When an interstitial hydrogen atom complexed with nitrogen on the oxygen site (H_{i}–N_{O}) in hexagonal germanium dioxide (charge 0, atom: Ge with 3 O at 1.76 Å and 1 N at 1.81 Å, 1.8 Å from the defect) is calculated with r2SCAN ΔSCF (remark: such values missed their lab check), the E_B(Ge 2p) − E_B(Ge 2p, perfect crystal) is -0.25 eV, the initial-state component of the germanium 2p XPS chemical shift, referenced to the defect-free host is -0.15 eV and the core-hole screening component of the germanium 2p XPS chemical shift vs. the defect-free crystal is -0.10 eV.

We ran PBEsol + a Boltzmann size-effect model on Rh3Li (Imm2, orthorhombic) (no grain boundaries, completely diffuse surface scattering, orientation average) (remark: not checked against measurements; its bulk resistivity comes from a calculation that missed its lab check) and found that its resistivity at 295 K for a film thickness of 5 nm is 20.3 μΩ·cm, its resistivity at 295 K for a film thickness of 10 nm is 16.5 μΩ·cm, its resistivity at 295 K for a film thickness of 20 nm is 14.5 μΩ·cm and its resistivity at 295 K for a film thickness of 50 nm is 13.4 μΩ·cm.

We ran r2SCAN on r2SCAN+rVV10 geometries on a surface F atom (bonded to Si, and to Hf of the adsorbate; 0.1 Å above the adsorbate-free surface's top heavy atom) beside intact adsorbed HfCp(NMe2)3 on Si(100)-(2×1), with one F on each dimer atom (coverage 0.85 per nm²) (remark: partly dissociated, with a bond stretched by over 18%; at best metastable, as a reacted form is lower) and found that its net Bader charge of the fluorine atom in the ground state is -0.86 e and its Bader charge of F with the core hole (hole charge included) is -0.10 e.

When Sr-doped polar orthorhombic ZrO2 (Pca2₁) with Sr on 6.25% of cation sites and charge-compensating vacancies on 3.12% of O sites (0% biaxially strained (001) film, disorder represented by a single Zr30Sr2O62 SQS, concerted polarization flip via Pbcm as the oxygens pass between cations from one side of their plane to the other) is calculated with PBEsol (remark: not checked against measurements), the energy barrier to polarisation reversal, ΔE_b is 122.9 meV per formula unit, the energy offset of the reversed-polarization state from the starting state, without dopant migration is 0.0 meV per formula unit and the half of the polarisation reversal 2P_s along the c-axis is 62.5 μC/cm2.

We ran rev-vdW-DF2//r2SCAN+rVV10 on the reaction N-H* + Al(OMe)3 → N-Al(OMe)2* + MeOH (first ligand exchange) on (0001) surface of β-Si3N4 covered with NH2 (6.0 nm⁻²) and NH (6.0 nm⁻²) (A_cell = 1.50 nm²) (remark: not checked against measurements) and found that its reactant adsorption energy (negative if bound) is -1.92 eV, its reaction energy from separated reactants to separated products is -0.64 eV, its energy of reaction ΔE_r at the most favourable site studied (reactants and products both separated) is -1.14 eV, its ΔE (separated reactants → adsorbed products, before desorption) is -1.10 eV and its energy required to desorb the gaseous product is 0.46 eV.

We ran spin-polarized r2SCAN+rVV10 on geometries relaxed without spin on a shorted Hf0.5Zr0.5O2 FeCAP (Pca21 phase, (001) orientation) with RuAl(110) on both sides (8 cation layers, ordered alloy, CsCl-structure RuAl lattice-matched to the film, abrupt monodomain, P measured from cubic fluorite, top interface with an extra 1/2 N per outermost cation, polarization directed toward the top interface) (remark: not checked against measurements; includes any change in the interface's reconstruction) and found that its uncorrected E_form relative to the stoichiometric interface, with the nitrogen chemical potential set by N2 at 0 K is -1.42 eV per N added.

We ran PBEsol ΔSCF on r2SCAN+rVV10 geometries on a Si atom (bonded to O and 3 C) of intact adsorbed SiMe3(OH) on 0.25 ML O(hcp)/Ru(0001)-(2×2) (θ = 0.99 nm⁻²) (remark: not checked against measurements; the hole is probably overscreened in this small cell) and found that its core-level Si 2p3/2 binding-energy shift (relative to Si bonded to O and 3 C in gaseous SiMe3(OH), after adding the adsorbate-free surface's work function) is -0.15 eV.

When the recoil ejection of H from the surface of initially bare amorphous HfO2, then modified (added HF: 10.0 per nm²) (kick along the outward normal to the H atom, which has 1 H-F bond to the surface and lies 2.12 Å below the highest atom, 1.19 nm² cell at 0 K, one trajectory after a recoil of 7.709 eV) is calculated with r2SCAN molecular dynamics (remark: a learned potential made the glass), the potential energy change at 1.42 fs is 0.60 eV, the potential energy change at 2.96 fs is 2.34 eV, the potential energy change at 4.82 fs is 4.34 eV, the potential energy change at 7.19 fs is 5.38 eV, the potential energy change at 11.53 fs is 5.81 eV and the potential energy change at 18.55 fs is 5.94 eV.

We ran DD-PBE0 on HSE06 geometries on phosphorus on the silicon site complexed with lanthanum on the hafnium site (P_{Si}–La_{Hf}) in hafnon (hafnium silicate) (charge +1, spin 1/2, about C2v symmetry, nucleus: O with 1 Si at 1.61 Å and 2 Hf at 2.09 to 2.34 Å, 4.18 Å from the atom with the most spin, mean of 2 alike) and found that its isotropic ¹⁷O HFCC is -7.68 MHz, its anisotropic ¹⁷O hyperfine coupling constant b (A∥ = a + 2b) is -13.0 MHz, its eQV_zz/h at the ¹⁷O nucleus is 3.39 MHz and its spin density integrated over the atom's Voronoi cell is 0.075 electrons.

We ran r2SCAN+rVV10 on F-covered GaAs(110) at a coverage of 4.4 F atoms/nm², starting from the clean surface (1.35 nm² slab cell) (remark: a rebuilt layer, which a real surface needn't reach; this method missed its lab check on level shifts) and found that its vacuum level shift relative to the unmodified surface, referenced to the electrostatic potential deep in the slab is 0.90 eV.

We ran HSE06 on Ca on Ga's site next to a vacancy of Ga in beta-Ga2O3 (C2/m) (charge -1, spin 1/2, on the Ga site with 4 O at a mean 1.84 Å and the Ga site with 6 O at a mean 2.00 Å, about C1 symmetry, nucleus: Ga with 4 O at 1.83 to 1.85 Å, 3.96 Å from the atom with the most spin) (remark: the isotropic part lacks core polarization) and found that its gallium-69 contact hyperfine constant is 4.48 MHz and its dipolar hyperfine coupling T(⁶⁹Ga) (A∥ = A_iso + 2T) is 0.96 MHz.

When a (110) slab of NiSi (nickel monosilicide) (Pnma, orthorhombic) (MnP prototype, axis choice b < a < c, 16.8-Å slab relaxed in a 1×1 surface cell, corrugated cleavage surface whose halves interlock by 0.40 Å, Si termination on each side, Si at a depth of 0.61 Å below the outermost atom) is calculated with r2SCAN, the z − z_bulk (z along the outward surface normal) is 0.09 Å, the magnitude of the lateral shift from the unrelaxed bulk position is 0.10 Å, the partial charge from Bader analysis is 0.38 e and the minimum Si-Ni distance is 2.242 Å.

When ZnO (P63mc) at a doping level of 2.6×10²¹ cm⁻³ (6.25% substitution of Zn by As) (supercell with periodic neutral dopants, lattice constants from r2SCAN for the undoped host, m site, no spin-orbit) is calculated with LAK on r2SCAN geometries (remark: not checked against measurements; the mass is rough, as the band is strongly mixed), the Fermi velocity relative to that of the undoped band, corrected for supercell zone folding is 0.84.

When an O atom (neighbours Zn at 1.90 Å (which has 4 O), Zn at 1.98 Å (4 O), Zn at 1.98 Å (4 O), Zn at 2.03 Å (4 O)) in amorphous Ga-Zn-O with Ga:Zn = 1:2 (quenched sample no. 4, free of defects, convolved with a 1 eV broadening function, energies calibrated on the observed peak of ZnO) is calculated with r2SCAN with a full core hole (remark: not checked against measurements; a learned potential made the glass), the σ_peak (O K-edge absorption, 1st of 3 peaks) is 1.16 Mb, the absolute height of the 2nd of 3 peaks in the oxygen K-edge absorption spectrum is 0.47 Mb and the σ_peak (O K-edge XAS, peak 3 of 3) is 0.36 Mb.

When the breaking of the silicon-silicon bond in SiH2(SiH3)-SiH3 (a molecular model of silicon) by the OH⁻ ion in water (1 further explicit water, etchant at 1 mol/L, associative path) is calculated with ωB97M-V/SMD//B3LYP-D4 (remark: this method missed its lab check; the change with temperature is unreliable; the vibrations don't confirm a saddle; with so few waters the barrier may be far off), the effective activation Gibbs energy at 80 °C (maximum rise above the lowest preceding minimum, reactants included) is 40.7 kJ/mol and the log10 of the Eyring rate constant per bond (s⁻¹) at 80 °C and 1 M etchant is 6.8.

We ran RPBE on a Ge dangling bond (backed by three O) near the interface of nitrided GeO2 on Ge(001) (5.1 Å into the amorphous GeO2 from interface 1, total charge 0, reaction: Ge• + HCl → Ge-Cl + H) (remark: one path at one site in one model; the released atom ends up bonded, not free; not checked against measurements) and found that its energy of the initial state with respect to the neutral dangling bond plus free HCl is 1.10 eV, its E_TS relative to neutral DB + HCl(g) is 2.09 eV and its final-state energy, E_FS, with the bare neutral dangling bond and HCl in the gas phase as the energy zero is 0.99 eV.